DFT results

ωB97M-V/SMD//B3LYP-D4 gives the aqueous reaction H2O + SiH(GeH3)(SiH3)2 → SiH(OH)(GeH3)(SiH3) + SiH4 (undissociated molecules at 1 mol/L in pure water, no explicit solvent) (remark: checked against only a few measurements) a change in Gibbs energy on reaction at 25 °C of -61.6 kJ/mol and a Δ_rE (electronic) of -44.7 kJ/mol.
PBE0-D3(BJ)/SMD//B3LYP-D4 gives the reaction Cl2 + SiH2(SiH3)2 → SiH3Cl + SiH2Cl(SiH3) in aqueous solution (1 M in pure H2O, no dissociation, no explicit solvent waters) (remark: checked against only a few measurements) a change in Gibbs energy on reaction at 25 °C of -337.9 kJ/mol.
r²SCAN-D4/SMD//B3LYP-D4 gives the aqueous reaction H2O + H16GeSi9 (SMILES [SiH2]1[SiH]2[SiH2][SiH]3[SiH2][SiH]1[SiH2][SiH]([SiH2]2)[GeH2]3) → H18GeOSi9 (SMILES O[SiH]1[SiH2][SiH]2[SiH2][SiH]([GeH3])[SiH2][SiH]([SiH2]1)[SiH2]2) (1 M in pure H2O, no dissociation, no explicit solvent waters) (remark: checked against only a few measurements) a change in Gibbs energy on reaction at 25 °C of -9.1 kJ/mol.
PBE0-D3(BJ)/SMD//B3LYP-D4 gives the reaction CH3C(O)OOH + SiH2(OH)(SiH3) → CH3COOH + SiH2(OH)(OSiH3) in aqueous solution (1 M in pure H2O, no dissociation, no explicit solvent waters) (remark: checked against only a few measurements) a change in Gibbs energy on reaction at 25 °C of -511.4 kJ/mol.
ωB97M-V/C-PCM//B3LYP-D4 predicts that the aqueous reaction H3PO4 + [Al(OH)3(NH2)]⁻ → NH3 + [P(O)(OH)2(OAl(OH)3)]⁻ (undissociated molecules at 1 mol/L in pure water, no explicit solvent) (remark: checked against only a few measurements) has a change in Gibbs energy on reaction at 25 °C of -141.7 kJ/mol.
PBE0-D3(BJ)/SMD//B3LYP-D4 predicts that the aqueous reaction C6H18O3Si3 (SMILES C[Si]1(C)O[Si](C)(C)O[Si](C)(C)O1) + H2O → Si(OH)(CH3)2(OSi(CH3)2(OSi(OH)(CH3)2)) (1 M in pure H2O, no dissociation, no explicit solvent waters) (remark: checked against only a few measurements) has a change in Gibbs energy on reaction at 25 °C of 16.5 kJ/mol.
DLPNO-CCSD(T)/CBS//B3LYP-D4 plus ωB97M-V/SMD solvation predicts that the aqueous reaction H2O2 + Sn(OH)3(OGa(OH)2(H2O)) → Sn(OH)3(OOH) + Ga(OH)3(H2O) (undissociated molecules at 1 mol/L in pure water, no explicit solvent) (remark: checked against only a few measurements) has a change in Gibbs energy on reaction at 25 °C of 19.5 kJ/mol.
ωB97M-V/C-PCM//B3LYP-D4 gives the aqueous reaction H2O + Sc(OH)2(OSc(OH)2(H2O))(H2O) → Sc(OH)3(H2O) + Sc(OH)3(H2O) (undissociated molecules at 1 mol/L in pure water, no explicit solvent) (remark: checked against only a few measurements) a change in Gibbs energy on reaction at 25 °C of 41.1 kJ/mol.
ωB97M-V/SMD//B3LYP-D4 predicts that the reaction HCl + GaCl2(PH2)(H2O) → PH3 + GaCl3(H2O) in aqueous solution (1 M in pure H2O, no dissociation, no explicit solvent waters) (remark: checked against only a few measurements) has a change in Gibbs energy on reaction at 25 °C of -69.5 kJ/mol and a Δ_rE (electronic) of -68.1 kJ/mol.
DLPNO-CCSD(T)/CBS//B3LYP-D4 plus ωB97M-V/SMD solvation gives the reaction H2O + SiF(OH)2(CH2SiH3) → SiH3(CH3) + SiF(OH)3 in aqueous solution (1 M in pure H2O, no dissociation, no explicit solvent waters) (remark: checked against only a few measurements) a change in Gibbs energy on reaction at 25 °C of -92.0 kJ/mol.
DLPNO-CCSD(T)/CBS//B3LYP-D4 plus ωB97M-V/SMD solvation predicts that the aqueous reaction HF + SiF2(NH2)2 → NH3 + SiF3(NH2) (undissociated molecules at 1 mol/L in pure water, no explicit solvent) (remark: checked against only a few measurements; the continuum hydrates HF too weakly) has a change in Gibbs energy on reaction at 25 °C of -66.0 kJ/mol.
PBE0-D3(BJ)/SMD//B3LYP-D4 predicts that the reaction Si(OH)2(CH3)(NHSiH3) + HF → SiF(OH)2(CH3) + SiH3(NH2) in aqueous solution (1 M in pure H2O, no dissociation, no explicit solvent waters) (remark: checked against only a few measurements; the continuum hydrates HF too weakly) has a change in Gibbs energy on reaction at 25 °C of -72.8 kJ/mol.